| compound | space group | system | theory | remark | result | measured |
|---|---|---|---|---|---|---|
| antifluorite K2Se | Fm-3m | (111) surface, 17.2 Å film | DFT (LDA) | - | mean nearest-neighbour distance 3.218 angstrom; distance between the top and bottom atomic planes of the slab 15.10 angstrom; minimum interatomic distance 3.207 angstrom | - |
| zinc-blende GaN | F-43m | (110) surface, 9.7 Å film | DFT-r2SCAN | - | E_vac − E_VBM 5.98 eV | GaN (P63mc): ionisation energy = 7.5 eV (p-type; sum of electron affinity and band gap) |
| TiNbB2 | Amm2 | Mo substituting for Nb, 1 in 7 | DFT-r2SCAN | - | energy of substitution 0.08 eV | - |
| Zr2VN3 | #164 | carbon at the nitrogen position (C_N) (next to 3 V and 3 Zr), sublattice concentration 1/12 | DFT (LDA) | doubtful: it includes the strain energy of another functional's geometry | energy of substitution 1.95 eV | - |
| Al2SeS | #187 | phosphorus at the sulfur position (PS), sublattice concentration 1/8 | DFT-HSE06 | doubtful | net spin magnetic moment per cell 0.999 μB | - |
| (001) Ta2NbSi6 surface | #21 | t_film = 19.8 Å | DFT-r2SCAN | - | DOS within ~0.2 eV of E_F 0.531 states/eV per atom | - |
| AlBP2 | #115 | - | DFT-PBEsol | - | cell volume per atom 15.7 Å3/atom | - |
| (11-20) InGaN2 surface | #156 | t_film = 5.0 Å | DFT (LDA) | - | E_vac − E_VBM 5.64 eV | - |
| InTaO2S2 | #65 | - | SevenNet-l3i5 (machine-learned potential) | without LO-TO splitting | highest optical phonon frequency at Γ 655 1/cm | - |
| NbWSe4 | P-6m2 | Sb substituting for W, 1 in 4 | PET-OMat-S (machine-learned potential) | doubtful: it includes the strain energy of another functional's geometry | energy of substitution 3.55 eV | - |
| NbRuCoAl | P4mm | (110) surface, 8.7 Å film | PW91 | - | electron work function 4.49 eV | - |
| ZrGeO4 | I41/a | (001) surface, 5.3 Å film | BLYP | - | calculated min. direct gap 3.819 eV | - |
| ThCr2Si2-type BaPd2As2 | - | cobalt at the palladium position (CoPd), sublattice concentration 1/10 | DFT-PBEsol | - | DOS within ~0.4 eV of E_F 0.566 states/eV per atom; degree of spin polarisation around E_F -5.59 %; net spin magnetic moment per cell 0.661 μB; maximum spin magnetic moment on a single atom 0.594 μB | - |
| (110) Sc2InN3 surface | #139 | t_film = 4.5 Å | vdW-DF-cx | - | conduction band minimum below the vacuum level 2.96 eV | - |
| LaAg | Pm-3m | - | DFT-PBE | - | DOS within ~0.4 eV of E_F 1.097 states/eV per atom | - |
| Fe3Ge | Pm-3m | neutral Ge-on-Fe antisite, 32-atom cell | DFT-r2SCAN | - | DOS within ~0.4 eV of E_F 0.508 states/eV per atom; degree of spin polarisation around E_F -15.93 %; net spin magnetic moment per cell 59.63 μB; maximum spin magnetic moment on a single atom 2.745 μB | - |